{"compound": "Mo₃MnGa₂C₂", "space_group": "P3m1, #156", "system": "neutral molybdenum vacancy (V_Mo) (site 1 of 3), 32-atom supercell, referenced to the pure elements", "method": "BEEF-vdW", "remark": "doubtful: it includes the strain energy of another functional's geometry", "E_f [eV]": 1.49}
{"compound": "Y₅InSe₄", "space_group": "I4/m, #87", "system": "neutral yttrium vacancy (V_Y) (next to 1 In and 5 Se), 30-atom supercell, referenced to the pure elements", "method": "r²SCAN", "E_f [eV]": 1.84}
{"compound": "Mg₂Pt₃Ga₂", "space_group": "R3̄m, #166", "system": "neutral gallium self-interstitial (Gaᵢ), 28-atom supercell, referenced to the pure elements", "method": "PBEsol", "E_f [eV]": 0.82}
{"compound": "YSc3Cu4", "space_group": "P4/mmm", "system": "neutral Sc vacancy (site 3 of 3), 32-atom cell, from the pure elements", "method": "r²SCAN+SOC", "E_f [eV]": 2.80}